First-principles data

crystal, symmetry, method, result
yellow thallous iodide, -, r²SCAN+rVV10, E(VB) − E(VB−1) 0.00 eV
SrNiAl4, Pmma, r2SCAN, atomic volume 19.1 A^3/atom
Sr6P2NS, P2_1/c, r²SCAN+rVV10, distance between the nearest strontium and nitrogen atoms 2.58 Å; distance between the nearest strontium and sulfur atoms 2.90 Å; distance between the nearest strontium and phosphorus atoms 3.06 Å
SrCaPdAg, Amm2, r2SCAN, average Bader volume of Sr 21.0 Å3; average Bader volume of Ca 16.3 Å3; average Bader volume of Pd 36.4 Å3; average Bader volume of Ag 34.7 Å3
Ti3WIr2, Cmmm, r2SCAN, "mean ε2 over 800–2500 nm (interband only, no Drude term) 40"
CaFeNiAs2, I-4m2, r2SCAN, As NQCC (absolute value) 71.7 MHz; position of the highest-frequency peak in the arsenic NQR spectrum 36.8 MHz
Cs6Ag2Br3Cl, C2/m, r²SCAN+rVV10 shifted to the HSE06 gap, n(589 nm) at 34° from c 1.99; index of refraction at 589 nm along a principal axis tilted 48° from a 2.09; refractive index at 589 nm for light polarized along b 2.15
Ba4Ir3O10, P2_1/c, r2SCAN, saturation magnetic polarisation Js 0.046 T; Fermi-level spin polarization -94 %
CaMgSiO4 (calcium magnesium orthosilicate), Pnma, r2SCAN, "a-axis hole mass mh,a 1.6 mₑ; mh* along b 3.7 mₑ; c-axis hole mass mh,c 9.6 mₑ"
Ca4In2N, I41/amd, r2SCAN, atomic volume 24.9 A^3/atom
Mg2Hf2Rh3, R-3m, r2SCAN, average Bader charge of Mg 1.49 e; average Bader charge of Hf 1.58 e; average Bader charge of Rh -2.05 e
Cs3Sr2PaO6, C2/m, r2SCAN, atomic volume 20.5 A^3/atom
Ca2Mg3Pt2Ga, Cm, r2SCAN, Ca 3d contribution to N(EF) in states per eV per Ca atom 0.48; Pt 5d contribution to N(EF) in states per eV per Pt atom 0.19; Ga 4s contribution to N(EF) in states per eV per Ga atom 0.054; Ga 4p contribution to N(EF) in states per eV per Ga atom 0.84
YMg2CBi, P4/mmm, r2SCAN, interband imaginary permittivity ε″ at 0.5 eV 5.7; interband imaginary permittivity ε″ at 0.75 eV 3.8; interband imaginary permittivity ε″ at 1 eV 6.3; interband imaginary permittivity ε″ at 1.25 eV 9.0; interband imaginary permittivity ε″ at 1.5 eV 12; interband imaginary permittivity ε″ at 2 eV 19
Cs3KAu2H6, P-3m1, r²SCAN+rVV10 shifted to the HSE06 gap, static refractive index n(0) 1.91; high-frequency relative permittivity 3.65; index of refraction at 589 nm 2.00; optical birefringence (λ → ∞) 0.096; refractive-index anisotropy at 589 nm 0.124; V-number 12
Ta3S5, P1, r2SCAN, incompressibility 98 GPa
ScZn2In, Ama2, r2SCAN, Vzz at the Sc nucleus 1.09 ×10²¹ V/m²; Sc quadrupolar asymmetry parameter ηQ 0.96; Sc NQCC (absolute value) 5.80 MHz; position of the highest-frequency peak in the scandium NQR spectrum 1.12 MHz; Vzz at the In nucleus -9.17 ×10²¹ V/m²; In quadrupolar asymmetry parameter ηQ 0.90
YZrIr4, F-43m, r2SCAN, atomic volume 17.3 A^3/atom
OsO2F3, Pc, r²SCAN+rVV10, "B/G 1.53; longitudinal wave velocity 2.67 km/s; speed of sound (transverse waves) 1.58 km/s; vm 1.75 km/s; Debye temperature TD 222 K; κL,min 0.59 W m⁻¹ K⁻¹"
Mg30MnNbO32, P4/mmm, r²SCAN+U, opposite-spin valence band edge below the VBM 2.14 eV; opposite-spin conduction band edge above the CBM 0.02 eV
KIn2AcBr6, R3, r²SCAN+rVV10, calculated VBM–CBM gap 3.50 eV
Zr2CoIrBi2, Pm, r2SCAN, mh* along b 0.54 mₑ; mh* (2° from a) 0.66 mₑ; hole effective mass at 2° from the normal to the ab plane 3.2 mₑ
Zr2Fe2Rh2GaAl, P-4m2, r2SCAN, Zr 4d contribution to N(EF) in states per eV per Zr atom 0.25; Fe 3d contribution to N(EF) in states per eV per Fe atom 0.58; Rh 4d contribution to N(EF) in states per eV per Rh atom 0.29; Ga 4s contribution to N(EF) in states per eV per Ga atom 0.017; Ga 4p contribution to N(EF) in states per eV per Ga atom 0.18; Al 3p contribution to N(EF) in states per eV per Al atom 0.26
PbHg2F8, I-42m, r2SCAN, E(VB) − E(VB−1) 0.09 eV